| Compound | Case | Theory | Remark | ε(+1/0) − E_VBM, a-ZrO2 [eV] | (+1/0) charge transition level below the CBM of amorphous ZrO2 [eV] | ε(+1/0) − E_VBM, a-Al2O3 [eV] | (+1/0) charge transition level below the CBM of amorphous Al2O3 [eV] |
|---|---|---|---|---|---|---|---|
| V_O near the a-ZrO2/a-Al2O3 interface | 2.0 Å from interface 1 in a-ZrO2, coordinated by 3 Zr | HSE06 | one site in one model; a metastable level; the glass itself may hold the carrier; a nearby site is lower; a lower state of another sort isn't counted; this method missed its lab check | 4.21 | 0.86 | 4.25 | 1.19 |